First-principles data

the 3C polytype of SiC (F-43m) with germanium substituting for 3.7% of the carbon at a dopant density of 1.8×10²¹ cm⁻³ (neutral dopants in a periodic supercell, undoped r2SCAN lattice parameters, without SOC) was studied in DFT-r2SCAN (remark: not checked against measurements; the valence band edge is ill-defined), where its computed mean energy of the Ge p level in the gap (above the valence band edge) equals 0.37 eV, its computed bottom of the Ge p level in the gap (above the valence band edge) equals -0.32 eV, its computed top of the Ge p level in the gap (above the valence band edge) equals 0.80 eV, its filling of the Ge p level in the gap equals 100 % and its share on Ge of the Ge p level in the gap equals 27 %.